Calculated properties

According to DFT-PBE, AlB<sub>2</sub>N<sub>3</sub> (No. 42) (at a pressure of 1 GPa) has a CBM effective mass of 0.48 mₑ.

At the DFT-PBEsol level, Zr2GeSiO8 (Pmmm) shows an average volume per atom of 10.9 A^3/atom.

At the DFT-PBEsol level, Fe2Si (P63/mmc) shows a formation energy from the elements of -0.34 eV per atom. When Fe2Si (phase not stated) is measured, the formation enthalpy is -77.9 kJ/mol.

At the MACE-MPA-0 (machine-learned potential) level, VW (R-3m) shows a ΔE relative to the Cmmm configuration of 2.723 meV atom⁻¹.